Compound; Symmetry; Case; Method; Mean atomic volume [Å3/atom]
YAlSiS; #156; -; DFT-r2SCAN; 22.7
LuPt2Al2; #139; -; DFT-r2SCAN; 17.9
LiAgTe; #62; -; DFT-r2SCAN; 22.7
Rb6CdBr8F32; #89; -; r2SCAN+rVV10; 18.1
caesium cadmium fluoride (CsCdF3); #194; -; DFT-r2SCAN; 21.6
Ti4HgInC2; P-6m2; -; DFT-r2SCAN; 15.0
LaMgAsI2; P2/m; -; r2SCAN+rVV10; 33.7
CaAlGe; #186; -; DFT-PBEsol; 22.5
Hf2MoB2; #127; -; DFT-r2SCAN; 13.3
BaSrPd; #146; nonmagnetic calculation; r2SCAN+rVV10; 37.5
titanium nitride fluoride (TiNF); #74; -; DFT-HSE06; 12.6
OsBe2Si2; #166; -; DFT-r2SCAN; 11.4